| crystal | case | theory | greatest force pulling the N back [eV/Å] | rise of the N at the greatest force [Å] | angle of its flight from the normal (as the N comes clear) [degrees] | kinetic energy of its lateral motion (as the N comes clear) [eV] | kinetic energy of the slab (as the N comes clear) [eV] | largest displacement in the slab (as the N comes clear) [Å] |
|---|---|---|---|---|---|---|---|---|
| initially clean Cu(110) surface with N at a coverage of 11.2 × 10¹⁴ cm⁻² | recoil ejection of N from the surface, 6.331 eV N recoil perpendicular to and away from the surface, outermost site, 4 N–Cu surface bonds, cell area 0.72 nm², 0 K, one run | r2SCAN molecular dynamics | 4.36 | 0.80 | 8 | 0.01 | 0.29 | 0.32 |